DFT results

When the barium zinc oxide Ba2ZnO3 (Cmc21) is calculated with DFT-PBEsol, the electron effective mass is 0.42 m_0.